DFT results

LC-ωPBE predicts that TlAlPAs (R3m) has a computed VBM–CBM gap of 5.53 eV.
DFT (LDA) predicts that orthorhombic Ca1 Cu4 Si4 Sr1 (Cmmm) has an average volume per atom of 15.7 Å3/atom.
hybrid DFT (HSE06) gives YNiIn2 (Cmcm) a ΔH_f of -0.56 eV/atom.
WC gives rhombohedral Cs1 H2 Na1 Pt1 (R3m) a CBM effective mass of 0.68 m₀.
M06-HF gives trigonal Cd1 Mg4 O6 Zn1 (P-3m1) (uniaxial strain ∥ [0001]: -2.4%) a computed lowest direct bandgap of 11.86 eV.
MACE-MPA-0 (machine-learned potential) gives Ca3PbO5 (P-43m) a ΔH_f of -2.24 eV/atom.
DFT (r2SCAN) gives monoclinic Ag1 Au3 Sn1 (Cm) an average bond length from Ag to its 12 closest atoms of 2.973 Å and an average bond length from Au to its 12 closest atoms of 2.974 Å.
DFT (PBEsol) gives orthorhombic As1 Au1 Cs1 Rb1 (Ama2) a m_h* (harmonic average over directions) of 1.584 m₀, an isotropic shear modulus μ (Hill approximation) of 6.72 GPa, a VRH Young's modulus of 18.00 GPa, an ω_max(Γ) of the simulation cell of 207.5 1/cm, a Poisson's ratio ν_H in the Hill approximation of 0.338 and a v_L (polycrystal) of 2.131 km/s.